interstitial H near the interface of SiO2 on Si0.5Ge0.5(001) strained to Si, d = 0.6 Å from interface 1 into a-SiO2, bonding: 2 Si (q = +1), 1 Si (q = -1) by HISS (remark: one site in one model; its rebonding leaves an atom further out short of a bond; the same calculation in HSE06 missed its lab check) -> +1/-1 CTL relative to the Si0.5Ge0.5 VBM 0.40 eV